## N_O in amorphous Ga-Zn oxide (Ga:Zn = 1:1)
HSE06 (relaxed in HSE06) results
remark: a learned potential made the glass; not checked against measurements, and a related check on crystals missed
configurational standard deviation over sites of the effective U: 0.36 eV